According to DFT-LDA, TiTaNbCo (space group F-43m) (remark: doubtful) has a ⟨v_F⟩ of 2.697 10⁵ m/s. At the r²SCAN+SOC level, Ga2TeS (space group P4/mmm) (remark: doubtful) shows a ⟨v_F⟩ of 9.235 10⁵ m/s. At the vdW-DF3-opt1 level, I (space group I4/mmm) (remark: doubtful) shows a ⟨v_F⟩ of 13.05 10⁵ m/s. According to WC, HgTe (mercury(II) telluride) (space group P63/mmc) (at a pressure of 4 GPa) has a ⟨v_F⟩ of 2.965 10⁵ m/s.